Simulation summary

Compound & System & Theory & Remark & Result \\
\hline
hydroxylated monoclinic ZrO2(-111), with 4.5 bridging OH per nm² & reaction MoCl5 → MoCl4* + Cl* at a full inhibitor layer of aniline (bound by aniline + OH* → C6H6N* + H2O; 2.3 per nm²), 1.33 nm² cell & r2SCAN+rVV10 & an unconfirmed saddle; other bonds change too & q$_B$(reacting Zr, TS) from Bader charge analysis 2.69 e; q$_B$(reacting O, TS) from Bader charge analysis -0.82 e; q$_B$(reacting Mo, TS) from Bader charge analysis 2.17 e; q$_B$(reacting Cl, TS) from Bader charge analysis -0.72 e \\
β-ZrF4(100) & ligand transfer F* + Al(CH3)3 → CH3* + AlF(CH3)2, which hands CH3 to a top Zr atom (originally bonded to 6 F), 1.54 nm² cell & r2SCAN+rVV10 & - & Bader charge of the reacting Zr atom in the activated complex 2.77 e; Bader charge of the reacting F atom in the activated complex -0.86 e; Bader charge of the reacting Al atom in the activated complex 2.41 e; Bader charge of the reacting C atom in the activated complex -0.52 e \\
β-Si3N4(0001) with 6.0 NH2 and 6.0 NH per nm² & etch step (*N)2(*NH)ZrF + H2O(g) → (*N)2ZrF(OH)···*NH2 (H2O adding across the Zr-N back bond (to *NH); Zr in place of the reacting Si atom; the site also has a dative bond to *NH), 1.50 nm² cell & r2SCAN+rVV10 & charges from the smooth valence density & Bader charge Q$_B$ (reacting Zr, TS) 2.54 e; Bader charge Q$_B$ (reacting N, TS) -1.79 e; Bader charge Q$_B$ (reacting O, TS) -1.33 e; Bader charge Q$_B$ (reacting H, TS) 0.59 e \\
α-cristobalite SiO2(101) with 4.9 single silanols per nm² & etch step (*O)3Zr(OH) + HF(g) → (*O)3ZrF + H2O(g) (HF replacing OH; Zr in place of the reacting Si atom), 1.63 nm² cell & r2SCAN+rVV10 & the saddle covers only a later part of the step; charges from the smooth valence density & Bader charge Q$_B$ (reacting Zr, TS) 2.67 e; Bader charge Q$_B$ (reacting O, TS) -1.31 e; Bader charge Q$_B$ (reacting F, TS) -0.73 e; Bader charge Q$_B$ (reacting H, TS) 0.66 e \\